Simulation summary

Formula, Case, Method, E_vac − E_VBM [eV]
SnSc2Te4 (tin scandium telluride), ultrathin sheet, r2SCAN, 5.33